{"compound": "HgSnF8", "space_group": "#12", "method": "optB86b-vdW", "magnetic moment per atom [μB per atom]": 0.00}
{"compound": "hexagonal rhenium diboride", "space_group": "#194", "method": "PBE", "magnetic moment per atom [μB per atom]": 0.00}
{"compound": "CdCrO3(SO4)", "space_group": "#4", "method": "LDA", "magnetic moment per atom [μB per atom]": 0.00}
{"compound": "LiBH4", "space_group": "F-43m", "method": "r2SCAN+rVV10", "magnetic moment per atom [μB per atom]": 0.00}
{"compound": "SrPtGe3", "space_group": "#107", "method": "PBE", "magnetic moment per atom [μB per atom]": 0.00}
{"compound": "Ca4In2Te5", "space_group": "#164", "method": "r2SCAN", "magnetic moment per atom [μB per atom]": 0.00}
{"compound": "CsGaF4", "space_group": "#141", "method": "HSE06", "magnetic moment per atom [μB per atom]": 0.00}
{"compound": "CsTi2Cl7", "space_group": "#11", "method": "r2SCAN+rVV10", "magnetic moment per atom [μB per atom]": 0.00}
{"compound": "TlTaB2O6", "space_group": "#31", "method": "PBE", "magnetic moment per atom [μB per atom]": 0.00}
{"compound": "ThOBr", "space_group": "#166", "method": "r2SCAN+rVV10", "magnetic moment per atom [μB per atom]": 0.00}
{"compound": "Ca2Hg3Tl3", "space_group": "#224", "method": "r2SCAN", "magnetic moment per atom [μB per atom]": 0.00}
{"compound": "UAu2Zn2", "space_group": "I4/mmm", "method": "PBE", "magnetic moment per atom [μB per atom]": 0.00}
{"compound": "ThCrH8", "space_group": "#38", "method": "PBE", "magnetic moment per atom [μB per atom]": 0.01}
{"compound": "YNiPdIn", "space_group": "F-43m", "method": "r2SCAN", "magnetic moment per atom [μB per atom]": 0.00}
{"compound": "tin(II) bromide", "space_group": "#136", "method": "r2SCAN+rVV10", "magnetic moment per atom [μB per atom]": 0.00}
{"compound": "LaAgCdSb2", "space_group": "#156", "method": "r2SCAN+rVV10", "magnetic moment per atom [μB per atom]": 0.00}